Computed values

Crystal, System, Functional, Remark, Typical nearest-neighbor distance rNN among O atoms [Å], O-to-closest-Al separation (typ.) [Å], O-to-closest-Ni separation (typ.) [Å], Typical nearest-neighbor distance rNN among Al atoms [Å], Al-to-closest-Ni separation (typ.) [Å], Typical nearest-neighbor distance rNN among Ni atoms [Å]
a-Ni₅₄Al₃₆O₁₀, liquid-quenched, DFT-PBEsol, "its elements have begun to separate, so it may depend on the cell's size; a learned potential made the glass", 2.54, 1.79, 2.70, 2.73, 2.36, 2.38